First-principles data

1. amorphous In-Zn oxide (In:Zn = 2:1), O atom (of a hydroxyl; neighbours In at 2.16 Å (which has 6 O), In at 2.17 Å (5 O), In at 2.33 Å (5 O); H at 0.990 Å; 0.99 Å from the defect) at interstitial H (charge +1; as a hydroxyl; nearest metals In at 2.6 Å, In at 2.6 Å, In at 2.7 Å, Zn at 2.8 Å and Zn at 2.9 Å): r²SCAN with half a core hole (remark: such values missed their lab check; a learned potential made the glass) E$_{onset}$(with defect) − E$_{onset}$(without defect) for the same atom's O K-edge absorption 2.26 eV, centre-of-gravity shift of the O K-edge absorption spectrum with respect to the same atom in the defect-free cell 1.48 eV
2. amorphous In-Ga-Zn oxide (In:Ga:Zn = 4:2:3), O atom (neighbours Zn at 2.01 Å (which has 5 O), In at 2.11 Å (5 O), In at 2.12 Å (5 O), Ga at 2.15 Å (5 O); 2.77 Å from the defect) at an O vacancy (charge +2; the missing O was bonded to 2 In and 1 Ga; nearest metals In at 2.3 Å, In at 2.3 Å, Ga at 2.4 Å, Zn at 2.6 Å and Zn at 3.4 Å): r²SCAN with half a core hole (remark: such values missed their lab check; a learned potential made the glass) E$_{onset}$(with defect) − E$_{onset}$(without defect) for the same atom's O K-edge absorption 0.04 eV, centre-of-gravity shift of the O K-edge absorption spectrum with respect to the same atom in the defect-free cell 0.10 eV
3. a-In–Ga–Zn–O with cation ratio In:Ga:Zn = 5:1:3, O atom (neighbours Ga at 1.84 Å (which has 4 O), Zn at 1.94 Å (4 O), Zn at 2.20 Å (5 O), Zn at 2.40 Å (5 O); 3.26 Å from the defect) at an O vacancy (charge +2; the missing O was bonded to 2 In and 2 Zn; nearest metals Zn at 2.4 Å, In at 2.6 Å, Zn at 2.6 Å, In at 2.7 Å and In at 3.3 Å): r²SCAN with half a core hole (remark: such values missed their lab check; a learned potential made the glass; includes a lasting rearrangement of the glass) E$_{onset}$(with defect) − E$_{onset}$(without defect) for the same atom's O K-edge absorption -0.31 eV, centre-of-gravity shift of the O K-edge absorption spectrum with respect to the same atom in the defect-free cell 0.01 eV
4. a-In–Ga–Zn–O with cation ratio In:Ga:Zn = 2:1:1, O atom (neighbours In at 2.07 Å (which has 5 O), In at 2.23 Å (6 O), In at 2.27 Å (6 O), In at 2.39 Å (5 O); 2.26 Å from the defect) at an O vacancy (charge +2; the missing O was bonded to 3 In and 1 Ga; nearest metals In at 2.2 Å, In at 2.3 Å, Ga at 2.4 Å, In at 2.5 Å and In at 3.3 Å): r²SCAN with half a core hole (remark: such values missed their lab check; a learned potential made the glass) E$_{onset}$(with defect) − E$_{onset}$(without defect) for the same atom's O K-edge absorption 0.05 eV, centre-of-gravity shift of the O K-edge absorption spectrum with respect to the same atom in the defect-free cell -0.60 eV